DFT results

Formula  Symmetry  Case  Theory  Remark  Result
trigonal W2MoN3  P3m1  neutral vacancy on the nitrogen sublattice (site 5 of 6), 48-atom supercell, referenced to the pure elements  r2SCAN  doubtful: it includes the strain energy of another functional's geometry  formation energy 1.61 eV
GeSiC2  R3m  (11-20) surface, 6.3 Å film, hydrogen-capped  PBEsol  -  calculated band gap 2.46 eV
PtPdGeSi  Pmn21  (100) surface, 3.6 Å film  PBEsol  -  E_vac − E_F 4.82 eV
Pd2GeSi  P21  (100) surface, 9.8 Å film  PBEsol  -  mean nearest-neighbour distance 2.465 Å; slab thickness between the outermost nuclei 8.497 Å; shortest interatomic distance d_min 2.391 Å